DFT results

Within PBEsol ΔSCF on HSE06 geometries, an O atom (bonded to 2 Al at 1.77 Å and 1 Ga at 2.01 Å; 2.3 Å from the defect's centre; 0.9 Å into the amorphous Al2O3 from the interface at the Ga face (0001) of Al0.25Ga0.75N) at interstitial H (charge -1; 0.3 Å into the amorphous Al2O3 from the interface at the Ga face (0001) of Al0.25Ga0.75N) in a stack of Al₂O₃/Al₀.₂₅Ga₀.₇₅N(0001) stack (remark: atoms' shifts narrowly missed their lab check; one small model of the interface; the glass has partly ordered) is found to have a core-level shift (CLS) of O 1s from its mean binding energy inside the pristine (defect-free) amorphous Al₂O₃ of -0.90 eV, an initial-state part of ΔEB(O 1s) w.r.t. the mean EB of interior sites in amorphous Al₂O₃ with the defect absent of -0.58 eV and an O 1s binding energy shift arising from final-state effects, relative to the average line inside the amorphous Al₂O₃ in the absence of the defect of -0.32 eV.

O_i near the a-HfO₂/a-Al₂O₃ interface (located 3.2 Å from interface 2 within a-HfO₂, at q = +2 bonded to 1 Al + 1 Hf + 1 O, at q = -2 bonded to 1 Al + 2 Hf) was studied in HSE06 (remark: one site in one model; this method missed its lab check), where its Fermi contact coupling of 17O at the atom carrying the most spin, charge state +1 equals -49.0 MHz.

anatase TiO₂ (101) (bulk I41/amd, free-standing slab, 6 cation layers) (Sr-doped on Ti sites in a 2×1 cell, 1 Sr and 1 O vacancy per 39 Å² cell, bare, dopants in the outermost cation layer) was studied in LDA on r2SCAN+rVV10 geometries (remark: not checked against measurements; includes a lasting rearrangement of the host), where its solution energy (taking up rock-salt SrO and giving off rutile TiO2) equals 0.205 eV per Sr and its vacuum-level offset of the doped film minus that of the undoped film (dopant-side face relative to the opposite face) equals -1.97 eV.

Within PBEsol ΔSCF on r2SCAN+rVV10 geometries, an O atom (in C5H7O2; bonded to C, and to 2 Rh of the surface) of the adsorbed product of the step Cu(acac)2 → Cu(acac)* + acac* on clean Rh(111) surface (adsorbed at an areal density of 1.01/nm²) (remark: its lab check passed, but had no case like this; the product may have lower forms) is found to have an O 1s core-level binding energy relative to EF (calibrated against one experimental peak) of 530.70 eV.